Calculated properties

[PBEsol on r2SCAN geometries] hexagonal TiB2 (P6/mmm), Rh dissolved, rich limits set by the pure elements or spontaneous vacancies, ignoring other compounds (remark: the same calculation in r2SCAN missed its lab check; may not be converged with the cell's size; this route is in doubt): equilibrium activation energy of diffusion by Ti vacancies, from its most stable site (Ti-rich) = 10.78 eV, equilibrium activation energy of diffusion by Ti vacancies, from its most stable site (B-rich) = 7.15 eV
[rev-vdW-DF2] pristine (111) facet of Pt, ordered monolayer of the phosphonic acid C11H25O3P (R-PO(OH)2 → RPO3H* + ½ H2, R = undecyl), 5 molecules per nm², 1 per cell (remark: this kind of calculation missed its lab check; includes a rearrangement of the surface): monolayer thickness (from the uncoated surface's top atom to the molecules', not counting H) = 15.3 Å
[HSE06] interstitial N near the interface of SiO2 on Si3N4, 5.9 Å into the amorphous Si3N4 from interface 1, bonded to 3 Si at charge +1, bonded to 3 Si at charge -1 (remark: one site in one model; this method missed its lab check): transition level above valence band of amorphous Si3N4 (0/-1) = 1.53 eV, transition level below conduction band of amorphous Si3N4 (0/-1) = 2.91 eV, transition level above valence band of amorphous SiO2 (0/-1) = 3.94 eV, transition level below conduction band of amorphous SiO2 (0/-1) = 3.53 eV
[transition-state theory on RPBE with PBEsol's prefactor] one adsorbed Ru atom on an W(211) substrate (remark: the same calculation in r2SCAN+rVV10 missed its lab check on barriers; the prefactor is assumed, and may be tenfold off): rate per path of exchange with a surface atom (25 °C) = 5e-19 s⁻¹, rate per path of exchange with a surface atom (100 °C) = 7.5e-13 s⁻¹, rate per path of exchange with a surface atom (250 °C) = 8.2e-06 s⁻¹, rate per path of exchange with a surface atom (400 °C) = 0.065 s⁻¹